We ran DD-PBE0 on HSE06 geometries on a vacancy–Si defect pair (Va_N–Si_N) in β-Si₃N₄ (space group P6₃/m, hexagonal) (charge -3, spin 1/2, on the N site with 3 Si at a mean 1.74 Å and the N site with 3 Si at a mean 1.74 Å, about C1 symmetry, nucleus: Si with 2 N at 1.79 to 1.83 Å and 2 Si at 2.18 to 2.34 Å, 2.34 Å from the atom with the most spin) and found that its atomic spin population (Voronoi partitioning) is 0.183 electrons.